Calculated properties

gas-phase dissociative ionization e⁻ + La(vinyl)Cl2 → LaCl2⁺ + C2H3 + 2 e⁻ by ωB97M-V//ωB97X-D3(BJ) (remark: not checked against measurements) => 0 K thermochemical threshold energy 9.40 eV
MoCl3 + H⁺ + 2e⁻ channel in the electron ionization of gas-phase MoHCl3 by B2GP-PLYP-D3(BJ)//ωB97X-D3(BJ) (remark: not checked against measurements) => 0 K thermochemical threshold energy 15.95 eV
the gas-phase dissociative ionization e⁻ + MoO2(NH2)2 → MoO(NH2)2⁺ + O + 2 e⁻ by B2GP-PLYP-D3(BJ)//ωB97X-D3(BJ) (remark: not checked against measurements) => 0 K thermochemical threshold energy 13.84 eV
gas-phase dissociative electron attachment e⁻ + SiMe2(iPr) → SiMe(iPr) + CH3⁻ by B2GP-PLYP-D3(BJ)//ωB97X-D3(BJ) (remark: not checked against measurements) => 0 K thermochemical threshold energy 2.76 eV
Cl⁻ + Ga(OH2)⁺ ion-pair channel of gas-phase GaCl(OH2) under electron impact by PBE0-D3(BJ)//ωB97X-D3(BJ) (remark: not checked against measurements) => 0 K thermochemical threshold energy 6.47 eV
gas-phase SiCl3⁺ formation via e⁻ + (SiCl3)2O → SiCl3O + SiCl3⁺ + 2e⁻, parent molecule: hexachlorodisiloxane by PBE0-D3(BJ)//ωB97X-D3(BJ) (remark: not checked against measurements) => 0 K thermochemical threshold energy 13.59 eV
CH2 + S⁺ + 2e⁻ channel in the electron ionization of gas-phase H2CS by CCSD(T)//ωB97X-D3(BJ) (remark: not checked against measurements) => 0 K thermochemical threshold energy 15.80 eV
gas-phase dissociative electron attachment e⁻ + Hhfac → hfac⁻ + H, parent molecule: hexafluoroacetylacetone (enol), hfac: the neutral radical of the hexafluoroacetylacetonato ligand by ωB97M-V//ωB97X-D3(BJ) (remark: not checked against measurements) => 0 K thermochemical threshold energy 0.18 eV